DFT results

compound; space group; measured; theory; result
Nb₃IrRb₂O₁₂; No. 166; -; r2SCAN meta-GGA; "Nb quadrupolar coupling magnitude 70.8 MHz; max. NQR freq. (Nb) 11.8 MHz"
SnMn₂CrN; No. 123; -; r2SCAN meta-GGA; "volume-normalized absorption cross section of a small nanosphere in water (400–700 nm) 17 μm²/μm³; volume-normalized absorption cross section of a small nanosphere in water (700–1350 nm) 5.3 μm²/μm³"
PdCd₂Cl₈; No. 12; -; r²SCAN+rVV10; "convex hull distance ΔE_hull 93 meV per atom; cohesive energy (E_coh) 2.57 eV per atom; D_calc 3.67 g/cm3"
ScYNa₂S₄; No. 10; -; r2SCAN meta-GGA; "Bader volume averaged over Na sites 9.2 Å³; Bader volume averaged over Y sites 14.0 Å³; Bader volume averaged over Sc sites 10.4 Å³; Bader volume averaged over S sites 32.1 Å³"
Ti₃Se₂; No. 139; -; r²SCAN+rVV10; "volume-normalized absorption cross section of a small nanosphere in water (400–700 nm) 12 μm²/μm³; volume-normalized absorption cross section of a small nanosphere in water (700–1350 nm) 6.4 μm²/μm³"
Pt₃Rh₂V₃; No. 71; -; r2SCAN meta-GGA; "shortest V–Rh bond length 2.57 Å; shortest V–Pt bond length 2.67 Å; first-neighbor distance r(Pt–Pt) 2.70 Å"
ThCaRb₂Te₄; No. 10; -; r²SCAN+rVV10; "centroid of the occupied Te 5s PDOS (E_VBM = 0) -9.67 eV; tellurium 5p occupation number per atom 4.9; centroid of the occupied Te 5p PDOS (E_VBM = 0) -1.28 eV"
U₃NaO₅S₃; No. 189; -; r2SCAN meta-GGA; "shortest U–O bond length 2.08 Å; shortest U–S bond length 2.60 Å; shortest Na–S bond length 2.76 Å"
Zn₄AuZr₅; No. 123; -; r2SCAN meta-GGA; "L* (CIELAB colour) 79; redness (a*) -2; color parameter b* 4; C*ab 4"
8H-SiC; -; -; r2SCAN meta-GGA; "silicon 3p occupation number per atom 2.0; carbon 2p occupation number per atom 3.8; centroid of the occupied C 2p PDOS (E_VBM = 0) -3.65 eV"
Ti₂UNa₂S₆; No. 12; -; r2SCAN meta-GGA; average volume per atom 21.6 Å^3/atom
C₁₂H₁₂BIN₈Pb; No. 2; -; HSE06 hybrid DFT; theoretical energy gap 4.52 eV
Au₁₅Pd₂Ca₂; No. 166; -; r2SCAN meta-GGA; theoretical energy gap 0.00 eV
InIrZr₂; No. 123; -; r2SCAN meta-GGA; unsigned on-site spin magnetic moment (Zr, w/ SOC) 0.21 μB
GaAuPdMg; No. 47; -; r2SCAN meta-GGA; "reflectance at 450 nm 59 %; reflectance at 550 nm 66 %; reflectance at 633 nm 71 %; reflectance at 650 nm 72 %"
SrSeO₃; No. 14; SrSeO3 (phase not stated): formation enthalpy -250.4 kcal/mol (298 K); r²SCAN+rVV10; enthalpy of formation -2.04 eV per atom
C₂H₉NO₆P₂; No. 2; -; r²SCAN+rVV10; "oxygen 2p occupation number per atom 5.0; centroid of the occupied O 2p PDOS (E_VBM = 0) -2.70 eV; nitrogen 2p occupation number per atom 3.9; centroid of the occupied N 2p PDOS (E_VBM = 0) -6.85 eV"
HfPdIn; P-62c; -; r2SCAN meta-GGA; "average net Bader charge per Hf atom 1.62 e; average net Bader charge per Pd atom -1.49 e; average net Bader charge per In atom -0.13 e"
Ca4OCl6; P63mc; -; r²SCAN shifted to the HSE06 gap; "static refractive index n(0) 1.78; optical dielectric constant 3.15; 589 nm refractive index 1.80; birefringence Δn at long wavelengths 0.009; birefringence value (Δn) at λ = 589 nm 0.009; V-number 44"
InZn₂Ca₃; No. 65; -; r2SCAN meta-GGA; "elastic modulus c11 76.3 GPa; elastic modulus c12 4.8 GPa; elastic modulus c13 29.7 GPa; elastic modulus c22 78.2 GPa; elastic modulus c23 27.2 GPa; elastic modulus c33 54.8 GPa"
AlPdRuTi; No. 99; -; r2SCAN meta-GGA; theoretical energy gap 0.00 eV
La4Sn2N; I4/mmm; -; r2SCAN meta-GGA; "partial DOS of La 5d states at EF per eV and La atom 0.95; partial DOS of La 4f states at EF per eV and La atom 0.10; partial DOS of Sn 5s states at EF per eV and Sn atom 0.006; partial DOS of Sn 5p states at EF per eV and Sn atom 0.13; partial DOS of N 2p states at EF per eV and N atom 0.049"
IrGe₂; No. 140; -; r2SCAN meta-GGA; "L* (CIELAB colour) 75; redness (a*) -1; color parameter b* 2; C*ab 2"
ZrH₂Cl₃; No. 194; -; r²SCAN+rVV10; "Im ε_inter at ħω = 3 eV 0.12; Im ε_inter at ħω = 5 eV 4.1"